Computed values

tetragonal CuSnO2 (P4mm), atomically thin sheet, layer count 4 by LDA+U (remark: doubtful) => work function φ 5.56 eV
tetragonal bismuth oxyselenide (Bi2O2Se) (I4/mmm), (100) surface plane, thickness t = 7.7 Å by r2SCAN meta-GGA (remark: doubtful: it includes the strain energy of another functional's geometry) => surface energy per unit area 0.56 J/m2
(110)-oriented zinc-blende cadmium oxide surface, thickness t = 7.3 Å by PBE+D3(BJ) => valence band maximum below the vacuum level 5.67 eV
(100)-oriented MnP-type ruthenium monophosphide surface, thickness t = 11.0 Å by DFT (PBEsol) => DOS near E_F (about ±0.2 eV) 0.711 states/eV per atom